DFT results

PBEsol on HSE06 geometries run on SiO₂-covered Si(001) (model #3), Si dangling bond (backed by three Si, a centre of the Pb family) with B in place of the Si (charge -1; spin moment 1 μB; 1.1 Å into the Si from the interface; nearest its centre are B at 0.0 Å, Si at 1.9 Å and Si at 2.0 Å) in a stack (remark: atoms' shifts narrowly missed their lab check; one small model of the interface) finished: initial-state Si 2p XPS shift produced by the defect at a single atomic site 1.9 Å from its center = -0.56 eV, initial-state ΔBE(Si 2p) due to the defect (avg. of 2 atoms, 2.0 Å from defect center) = -0.41 eV, initial-state O 1s XPS shift produced by the defect at a single atomic site 3.0 Å from its center = -0.44 eV, initial-state O 1s XPS shift produced by the defect at a single atomic site 3.2 Å from its center = -0.42 eV, initial-state Si 2p XPS shift produced by the defect at a single atomic site 3.4 Å from its center = -0.32 eV, initial-state ΔBE(Si 2p) due to the defect (avg. of 2 atoms, 3.5 Å from defect center) = -0.30 eV